First-principles data

Task: estimate the r²SCAN result for an ultrathin sheet of NbMoS4 (Cm) (2 ML).
Answer: density of states within about 0.2 eV of the Fermi energy 0.456 states/eV per atom

Q: What does LDA give for the (010) surface of Hf3CoPd2Ge3 (Amm2) (5.9 Å film)?
A: The density of states within about 0.2 eV of the Fermi energy is 0.755 states/eV per atom.

Q: What does r²SCAN give for the W2MoSi6 (100) surface (Fmmm) (thickness t = 4.5 Å)?
A: The density of states within about 0.2 eV of the Fermi energy is 0.496 states/eV per atom.

Task: estimate the LDA result for a slab model of the (100) surface of cobalt monoaluminide (CoAl) (film thickness ~8 Å, plane indexed on the ordered lattice, Ge replacing the outermost Al atoms).
Answer: density of states within about 0.2 eV of the Fermi energy 1.111 states/eV per atom, spin polarization near EF -36.96 % and maximum local spin moment 0.912 Bohr magnetons

Q: What does rVV10 give for B1 lanthanum monotelluride?
A: The density of states within about 0.2 eV of the Fermi energy is 0.709 states/eV per atom and the mean magnitude of the group velocity on the Fermi surface is 6.411 10⁵ m/s.

Q: What does GGA-PBEsol give for the (010) surface of diplatinum silicide (Pt2Si) (Pnma) (thickness t = 7.3 Å) (remark: doubtful)?
A: The density of states within about 0.2 eV of the Fermi energy is 0.317 states/eV per atom.

Q: What does GGA-PBEsol give for the TaWN2 (11-20) surface (P3m1) (thickness t = 4.5 Å)?
A: The density of states within about 0.2 eV of the Fermi energy is 0.364 states/eV per atom.

Q: What does r²SCAN+D3(BJ) give for Ba2Ag2PBi (P-6m2) (remark: doubtful)?
A: The density of states within about 0.2 eV of the Fermi energy is 0.039 states/eV per atom.